Computed values

* WVS4, two-dimensional structure, +1.6% biaxial strain in its plane: PBE+SOC E$_{vac}$ − E$_F$ 5.9 eV
* CuO, 2D slab: GGA-PBE E$_{vac}$ − E$_F$ 4.9 eV
* NbMoS$_4$, 2D slab: LDA E$_{vac}$ − E$_F$ 6.3 eV
* MoVS$_4$, 2D slab, -1.6% in-plane uniaxial strain perpendicular to the shortest lattice vector: PW91 E$_{vac}$ − E$_F$ 5.9 eV
* CuCl$_2$, 2D slab, +1% in-plane biaxial strain: GGA-PBE (remark: doubtful) E$_{vac}$ − E$_F$ 6.5 eV
* VCrI$_6$, 2D slab: revPBE E$_{vac}$ − E$_F$ 5.1 eV
* WReS4, sheet: GGA-PBE E$_{vac}$ − E$_F$ 4.3 eV
* YInNb$_2$S$_4$Se$_4$, 2D slab: GGA-PBE (remark: doubtful) E$_{vac}$ − E$_F$ 5.4 eV
* VSnSe4, sheet, +1.5% biaxial strain in its plane: PW91 E$_{vac}$ − E$_F$ 5.8 eV
* NbSe2, sheet: HSE (remark: doubtful: this k-mesh is coarse for a metal) E$_{vac}$ − E$_F$ 5.0 eV
* WMo$_2$SnTe$_8$, 2D slab, +2.25% in-plane uniaxial strain perpendicular to the shortest lattice vector, other dimensions fixed: rev-vdW-DF2 (remark: doubtful) E$_{vac}$ − E$_F$ 4.7 eV
* TiSeTe, 2D slab, in the unit cell of MoSeTe: GGA-PBE (remark: doubtful) E$_{vac}$ − E$_F$ 4.8 eV